DFT results

r²SCAN+rVV10 gives Y/Al co-doped BaTiO3 perovskite (1 Y replacing Ba and 1 Al replacing Ti per 8 f.u.) (one quasi-random cell, stress-free, space group Cm, pseudocubic axes a ≤ b ≤ c) (remark: this method missed its lab check; the cell is polar, so this may be a frozen ferroelectric's response) a soft-mode frequency along a of 74 cm-1, a soft-mode frequency along b of 74 cm-1, a soft-mode frequency along c of 74 cm-1, a soft-mode share of the ionic permittivity along a of 0.18, a soft-mode share of the ionic permittivity along b of 0.18 and a soft-mode share of the ionic permittivity along c of 0.24.
LDA predicts that perovskite BaTiO3 with 1 Sc for Ti and 1 Nb for Ti in 8 formula units (lowest arrangement found, stress-free, space group Cm, pseudocubic axes a ≤ b ≤ c) (remark: the same calculation in r2SCAN+rVV10 missed its lab check; the cell is polar, so this may be a frozen ferroelectric's response) has a soft-mode frequency along a of 118 cm-1, a soft-mode frequency along b of 118 cm-1, a soft-mode frequency along c of 159 cm-1, a soft-mode share of the ionic permittivity along a of 0.23, a soft-mode share of the ionic permittivity along b of 0.23 and a soft-mode share of the ionic permittivity along c of 0.17.
r²SCAN+rVV10 gives an anatase TiO2 supercell of 16 formula units with 1 La and 1 P substituting for Ti (lowest arrangement found, stress-free, space group P1, the ideal anatase cell's axes a ≤ b) (remark: this method missed its lab check; the cell is polar, so this may be a frozen ferroelectric's response) a soft-mode frequency along a of 290 cm-1, a soft-mode frequency along b of 138 cm-1, a soft-mode frequency along c of 301 cm-1, a soft-mode share of the ionic permittivity along a of 0.22, a soft-mode share of the ionic permittivity along b of 0.12 and a soft-mode share of the ionic permittivity along c of 0.05.
LDA predicts that (In + W)-doped rutile TiO2 (16-f.u. cell, Ti sites substituted with 2 In and 1 W) (lowest arrangement found, stress-free, space group P1, the ideal rutile cell's axes a ≤ b) (remark: the same calculation in r2SCAN+rVV10 missed its lab check; the rutile cell can't hold a distortion that may lower it; undoped rutile TiO2 comes out much too soft) has a soft-mode frequency along a of 143 cm-1, a soft-mode frequency along b of 129 cm-1, a soft-mode frequency along c of 77 cm-1, a soft-mode share of the ionic permittivity along a of 0.25, a soft-mode share of the ionic permittivity along b of 0.13 and a soft-mode share of the ionic permittivity along c of 0.22.
r²SCAN+rVV10 gives perovskite CaTiO3 with 1 Zn and 2 Ta both substituting for Ti per 8 formula units (lowest arrangement found, stress-free, space group P1, pseudocubic axes a ≤ b ≤ c) (remark: this method missed its lab check; the cell is polar, so this may be a frozen ferroelectric's response) a soft-mode frequency along a of 79 cm-1, a soft-mode frequency along b of 74 cm-1, a soft-mode frequency along c of 133 cm-1, a soft-mode share of the ionic permittivity along a of 0.22, a soft-mode share of the ionic permittivity along b of 0.57 and a soft-mode share of the ionic permittivity along c of 0.09.
r²SCAN+rVV10 predicts that Cd-alloyed rock-salt MgO containing 4 Cd in place of Mg per 16 formula units (one quasi-random cell, stress-free, space group P1, pseudocubic axes a ≤ b ≤ c) (remark: this method missed its lab check) has a soft-mode frequency along a of 466 cm-1, a soft-mode frequency along b of 160 cm-1, a soft-mode frequency along c of 271 cm-1, a soft-mode share of the ionic permittivity along a of 0.09, a soft-mode share of the ionic permittivity along b of 0.12 and a soft-mode share of the ionic permittivity along c of 0.22.
PBEsol gives LaLuO3 in its perovskite form ((110) film at -2% biaxial strain, space group Pnma, pseudocubic axes a ≤ b) (remark: the same calculation in r2SCAN+rVV10 missed its lab check; r2SCAN+rVV10 missed a lab check of how strain shifts anatase's soft mode) a soft-mode frequency along a of 133 cm-1, a soft-mode frequency along b of 133 cm-1, a soft-mode frequency along c of 89 cm-1, a soft-mode share of the ionic permittivity along a of 0.18, a soft-mode share of the ionic permittivity along b of 0.18 and a soft-mode share of the ionic permittivity along c of 0.35.
LDA predicts that 8-formula-unit perovskite BaTiO3 cell containing 2 K substituted for Ba and 1 vacant O site (lowest arrangement found, stress-free, space group Cm, pseudocubic axes a ≤ b ≤ c) (remark: the same calculation in r2SCAN+rVV10 missed its lab check; the cell is polar, so this may be a frozen ferroelectric's response) has a soft-mode frequency along a of 161 cm-1, a soft-mode frequency along b of 161 cm-1, a soft-mode frequency along c of 166 cm-1, a soft-mode share of the ionic permittivity along a of 0.23, a soft-mode share of the ionic permittivity along b of 0.23 and a soft-mode share of the ionic permittivity along c of 0.12.
PBEsol gives In/F co-substituted anatase TiO2 with 1 In on the Ti sublattice and 1 F on the O sublattice per 16 f.u. (lowest arrangement found, stress-free, space group Pmm2, the ideal anatase cell's axes a ≤ b) (remark: the same calculation in r2SCAN+rVV10 missed its lab check; the cell is polar, so this may be a frozen ferroelectric's response) a soft-mode frequency along a of 236 cm-1, a soft-mode frequency along b of 33 cm-1, a soft-mode frequency along c of 283 cm-1, a soft-mode share of the ionic permittivity along a of 0.62, a soft-mode share of the ionic permittivity along b of 0.63 and a soft-mode share of the ionic permittivity along c of 0.16.
r²SCAN+rVV10 gives layered-perovskite (Ruddlesden–Popper) Sr5Ti4O13 with 2 Ti→Al substitutions and 1 O vacancy per 2 formula units (lowest arrangement found, stress-free, space group C2, the ideal Ruddlesden-Popper cell's axes a ≤ b) (remark: this method missed its lab check; the cell is polar, so this may be a frozen ferroelectric's response) a soft-mode frequency along a of 103 cm-1, a soft-mode frequency along b of 103 cm-1, a soft-mode frequency along c of 178 cm-1, a soft-mode share of the ionic permittivity along a of 0.17, a soft-mode share of the ionic permittivity along b of 0.15 and a soft-mode share of the ionic permittivity along c of 0.27.
r²SCAN+rVV10 predicts that Nd/Al co-doped SrTiO3 perovskite (1 Nd replacing Sr and 1 Al replacing Ti per 8 f.u.) (one quasi-random cell, stress-free, space group P1, pseudocubic axes a ≤ b ≤ c) (remark: this method missed its lab check; the cell is polar, so this may be a frozen ferroelectric's response; omits the quantum motion that keeps real SrTiO3 non-polar) has a soft-mode frequency along a of 77 cm-1, a soft-mode frequency along b of 92 cm-1, a soft-mode frequency along c of 68 cm-1, a soft-mode share of the ionic permittivity along a of 0.49, a soft-mode share of the ionic permittivity along b of 0.27 and a soft-mode share of the ionic permittivity along c of 0.10.
LDA predicts that perovskite CaTiO3 with 1 N and 1 F both substituting for O per 8 formula units (lowest arrangement found, stress-free, space group P1, pseudocubic axes a ≤ b ≤ c) (remark: the same calculation in r2SCAN+rVV10 missed its lab check; functionals disagree on how polar it is) has a soft-mode frequency along a of 152 cm-1 and a soft-mode share of the ionic permittivity along a of 0.13.
r²SCAN+rVV10 predicts that rutile-type TiO2 with 2 substitutional La on the Ti sublattice and 1 vacancy on the O sublattice per 8-formula-unit cell (lowest arrangement found, (001) film at +2% biaxial strain, space group P1, the ideal rutile cell's axes a ≤ b) (remark: this method missed its lab check; the rutile cell is partly reconstructed; r2SCAN+rVV10 missed a lab check of how strain shifts anatase's soft mode; undoped rutile TiO2 comes out much too soft) has a soft-mode frequency along a of 171 cm-1.
PBEsol gives Ruddlesden-Popper Sr5Ti4O13 with 2 Zr for Ti in 2 formula units (lowest arrangement found, stress-free, space group Cc, the ideal Ruddlesden-Popper cell's axes a ≤ b) (remark: the same calculation in r2SCAN+rVV10 missed its lab check; the cell is polar, so this may be a frozen ferroelectric's response) a soft-mode frequency along a of 119 cm-1, a soft-mode frequency along b of 119 cm-1, a soft-mode frequency along c of 218 cm-1, a soft-mode share of the ionic permittivity along a of 0.11, a soft-mode share of the ionic permittivity along b of 0.11 and a soft-mode share of the ionic permittivity along c of 0.18.
LDA gives RP Ba4Ti3O10 (stress-free, space group Fmm2, the ideal Ruddlesden-Popper cell's axes a ≤ b) (remark: the same calculation in r2SCAN+rVV10 missed its lab check; the cell is polar, so this may be a frozen ferroelectric's response) a soft-mode frequency along a of 118 cm-1, a soft-mode frequency along b of 118 cm-1, a soft-mode frequency along c of 122 cm-1, a soft-mode share of the ionic permittivity along a of 0.59, a soft-mode share of the ionic permittivity along b of 0.59 and a soft-mode share of the ionic permittivity along c of 0.14.
r²SCAN+rVV10 predicts that a (111) SrO/BaO superlattice in the rock-salt structure (3 and 1 cation planes in turn, stress-free, space group R-3m, pseudocubic axes a ≤ b ≤ c) (remark: this method missed its lab check) has a soft-mode frequency along a of 190 cm-1, a soft-mode frequency along b of 190 cm-1, a soft-mode frequency along c of 190 cm-1, a soft-mode share of the ionic permittivity along a of 0.58, a soft-mode share of the ionic permittivity along b of 0.58 and a soft-mode share of the ionic permittivity along c of 0.58.
PBEsol predicts that TiO2:B,H (rutile, 1 B_Ti + 1 H_i in 16 f.u.) (lowest arrangement found, stress-free, space group P1, the ideal rutile cell's axes a ≤ b) (remark: the same calculation in r2SCAN+rVV10 missed its lab check; the rutile cell can't hold a distortion that may lower it; the cell is polar, so this may be a frozen ferroelectric's response; undoped rutile TiO2 comes out much too soft) has a soft-mode frequency along a of 64 cm-1, a soft-mode frequency along b of 79 cm-1, a soft-mode frequency along c of 64 cm-1, a soft-mode share of the ionic permittivity along a of 0.35, a soft-mode share of the ionic permittivity along b of 0.21 and a soft-mode share of the ionic permittivity along c of 0.18.
LDA gives perovskite BaZrO3 with 1 Y for Zr and 1 Ta for Zr in 8 formula units (lowest arrangement found, stress-free, space group P4/m, pseudocubic axes a ≤ b ≤ c) (remark: the same calculation in r2SCAN+rVV10 missed its lab check) a soft-mode frequency along a of 98 cm-1, a soft-mode frequency along b of 98 cm-1, a soft-mode frequency along c of 130 cm-1, a soft-mode share of the ionic permittivity along a of 0.32, a soft-mode share of the ionic permittivity along b of 0.32 and a soft-mode share of the ionic permittivity along c of 0.32.
PBEsol gives Mg-alloyed rock-salt BaO containing 2 Mg in place of Ba per 16 formula units (one quasi-random cell, stress-free, space group Cm, pseudocubic axes a ≤ b ≤ c) (remark: the same calculation in r2SCAN+rVV10 missed its lab check; the cell is polar, so this may be a frozen ferroelectric's response) a soft-mode frequency along a of 114 cm-1, a soft-mode frequency along b of 114 cm-1, a soft-mode frequency along c of 106 cm-1, a soft-mode share of the ionic permittivity along a of 0.11, a soft-mode share of the ionic permittivity along b of 0.11 and a soft-mode share of the ionic permittivity along c of 0.16.
r²SCAN+rVV10 predicts that rutile TiO2 with 1 Pb for Ti and 2 F for O in 16 formula units (lowest arrangement found, stress-free, space group C2, the ideal rutile cell's axes a ≤ b) (remark: this method missed its lab check; the rutile cell can't hold a distortion that may lower it; the cell is polar, so this may be a frozen ferroelectric's response; undoped rutile TiO2 comes out much too soft) has a soft-mode frequency along a of 66 cm-1, a soft-mode frequency along b of 66 cm-1, a soft-mode frequency along c of 66 cm-1, a soft-mode share of the ionic permittivity along a of 0.14, a soft-mode share of the ionic permittivity along b of 0.14 and a soft-mode share of the ionic permittivity along c of 0.38.
LDA gives Ruddlesden-Popper Sr4Ti3O10 with 2 Zr for Ti in 2 formula units (lowest arrangement found, stress-free, space group P21/c, the ideal Ruddlesden-Popper cell's axes a ≤ b) (remark: the same calculation in r2SCAN+rVV10 missed its lab check; the Ruddlesden-Popper cell can't hold tilts that may lower it) a soft-mode frequency along a of 77 cm-1, a soft-mode frequency along b of 77 cm-1, a soft-mode frequency along c of 191 cm-1, a soft-mode share of the ionic permittivity along a of 0.11, a soft-mode share of the ionic permittivity along b of 0.11 and a soft-mode share of the ionic permittivity along c of 0.16.
PBEsol gives a (100) superlattice of anatase TiO2 and SnO2 (2 and 2 cation planes in turn, stress-free, space group Pmna, the ideal anatase cell's axes) (remark: the same calculation in r2SCAN+rVV10 missed its lab check) a soft-mode frequency along a of 245 cm-1, a soft-mode frequency along b of 80 cm-1, a soft-mode frequency along c of 281 cm-1, a soft-mode share of the ionic permittivity along a of 0.45, a soft-mode share of the ionic permittivity along b of 0.36 and a soft-mode share of the ionic permittivity along c of 0.50.
PBEsol predicts that a (110) superlattice composed of the perovskites CaTiO3 and CaHfO3 (1 and 1 cation planes in turn, stress-free, space group P21/c, pseudocubic axes a ≤ b) (remark: the same calculation in r2SCAN+rVV10 missed its lab check) has a soft-mode frequency along a of 195 cm-1, a soft-mode frequency along b of 136 cm-1, a soft-mode frequency along c of 160 cm-1, a soft-mode share of the ionic permittivity along a of 0.25, a soft-mode share of the ionic permittivity along b of 0.13 and a soft-mode share of the ionic permittivity along c of 0.19.
LDA gives perovskite SrHfO3 with 1 Zn and 2 Ta both substituting for Hf per 8 formula units (lowest arrangement found, stress-free, space group P-1, pseudocubic axes a ≤ b ≤ c) (remark: the same calculation in r2SCAN+rVV10 missed its lab check) a soft-mode frequency along a of 183 cm-1, a soft-mode frequency along b of 186 cm-1, a soft-mode frequency along c of 192 cm-1, a soft-mode share of the ionic permittivity along a of 0.13, a soft-mode share of the ionic permittivity along b of 0.20 and a soft-mode share of the ionic permittivity along c of 0.09.